Simulation summary

compound, symmetry, method, mean Ta Bader volume [Å^3], mean Nb Bader volume [Å^3], mean Te Bader volume [Å^3]
TaNbTe4, P-6m2, r²SCAN+rVV10, 16.2, 15.9, 33.6